Simulation summary

- CoSi (cobalt monosilicide) (P213, no. 198), Ir substitutional on Si: r²SCAN + defect scattering theory (remark: not checked against measurements; only the initial slope, as a whole at.% may add far less; it's magnetic in only some functionals) residual resistivity in the dilute limit 925 μΩ cm per at.%
- an extra Au atom in amorphous TiN, relaxed from the largest voids, mean over sites: r2SCAN (remark: a learned potential made the glass) Bader charge of Au (at rest) -1.04 e, Bader volume of Au (at rest) 23.9 Å³, magnetic moment of Au (at rest) 0.0 μB, distance from Au to its nearest atom (at rest) 2.31 Å